Calculated properties

According to r²SCAN+D3(BJ), substitutional vanadium on the hafnium site (site 1 of 2) in HfTiS3Se (space group P-1, No. 2) (sublattice concentration 1/4) (remark: doubtful: the moment doesn't fit the electron count, so bands are partly filled on this k-mesh) has a net spin moment of the cell of 1.15 μB and a largest spin moment on one atom of 1.238 μB.
According to DFT-PBEsol, Sr3Cd2P4 (space group C2/m, No. 12) has a bulk modulus of 55 GPa.
At the r²SCAN+D3(BJ) level, a neutral tin-on-niobium antisite defect (site 2 of 2) in SnZrNb2S8 (space group P2/m, No. 10) (24 atoms per supercell, pure elements as reference) shows a defect formation energy of 2.01 eV.
According to HISS, NaMg2InSe4 (space group I-42m, No. 121) has a calculated smallest direct gap of 3.385 eV and a hole mass (harmonic mean over directions) of 0.626 m_e.
According to r²SCAN-L, neutral copper at an interstitial site in Hf4TaSe10 (space group C2/m, No. 12) (supercell of 30 atoms) (remark: doubtful: the cells may differ in a second way, such as a distortion that only some of them made, so their differences needn't come from the stated change) has a density of states within about 0.4 eV of the Fermi level of 0.226 states/eV per atom.
At the DFT (LDA) level, Ta2WMoO11 (space group R3m, No. 160) shows a calculated band gap of 2.66 eV.
According to hybrid DFT (HSE06), the (010) surface of Y2ScIn3Se6 (space group C2/m) (6.0 Å film) has a calculated smallest direct gap of 1.258 eV.
At the AM05 level, Ir2Rh3Co5 (space group P3m1, No. 156) shows a density of states within about 0.4 eV of the Fermi level of 1.214 states/eV per atom, a spin polarisation near the Fermi level of -9.41 % and a largest spin moment on one atom of 1.775 μB.